Calculated properties

Formula, Space group, Case, Functional, Remark, net magnetic moment μ [μ_B/atom], experimental value
rock-salt CrN, Fm-3m, -, PBE, not the ground state, 1.05, -
tetragonal iron cobalt rhodium nitride Fe2CoRhN, P4/mmm, superlattice with a 1 + 1 repeat, PBE, -, 1.40, -
VAsBr, -, isolated sheet, LDA, -, 0.20, -
NiPtFe2, P4/mmm, 3 + 3 superlattice, PBE, doubtful, 1.65, -
cubic intermetallic VCo2Sn, Fm-3m, -, PBEsol, -, 0.74, saturation moment per atom 0.302 μB (L2_1 Heusler)
monoclinic intermetallic IrCo2Pt, C2/m, -, SCAN, -, 1.15, -
Ti2TaCrC2, P63/mmc, -, WC, -, 0.35, -
MnCoP4, P2/m, -, LDA (VWN), -, 0.00, -
orthorhombic manganese iron tungsten silicide MnFeW2Si4, Pmc21, superlattice with a 2 + 2 repeat, PBE, -, 0.26, -
hexagonal ZrTiCl2F2, P-6m2, superlattice with a 1 + 1 repeat, PBEsol, doubtful, 0.31, -
orthorhombic intermetallic FePtPdNi, Pmmm, -, LDA, -, 1.14, -
antiperovskite Mn3GaC, -, -, LDA, -, 0.72, "saturation moment per atom 0.852 μB (cubic perovskite, ferromagnetic cubic phase)"